W [Im3̄m], silver as a solute on the (110) face, unreconstructed vicinal (5 4 1̄) surface, steps along [11̄1], terrace width 11.6 Å, one Ag atom per 8.2 Å of step length by GGA-PBEsol (remark: the same calculation in r2SCAN+rVV10 missed its lab check) → step binding energy (most stable step site vs. most stable terrace site, positive if the step is favored) 0.43 eV, ΔE_step per unit step length (Ag, terrace → step) -52 meV/Å, dilute-limit Boltzmann estimate of log10(best step site occupancy/best terrace site occupancy) at 25 °C 7.2, dilute-limit Boltzmann estimate of log10(best step site occupancy/best terrace site occupancy) at 200 °C 4.6, dilute-limit Boltzmann estimate of log10(best step site occupancy/best terrace site occupancy) at 400 °C 3.2
Ru [P6₃/mmc], atomic silicon adsorbed on the (0001) surface, close-packed type A step with a fourfold microfacet, unreconstructed (011̄9) vicinal slab, step types alternating between A and B, terraces of mean width 10.5 Å, 8.1 Å of step length per Si atom by GGA-PBEsol (remark: the same calculation in r2SCAN+rVV10 missed its lab check) → step binding energy (most stable step site vs. most stable terrace site, positive if the step is favored) 1.21 eV, ΔE_step per unit step length (Si, terrace → step) -150 meV/Å, dilute-limit Boltzmann estimate of log10(best step site occupancy/best terrace site occupancy) at 25 °C 20.4, dilute-limit Boltzmann estimate of log10(best step site occupancy/best terrace site occupancy) at 200 °C 12.9, dilute-limit Boltzmann estimate of log10(best step site occupancy/best terrace site occupancy) at 400 °C 9.0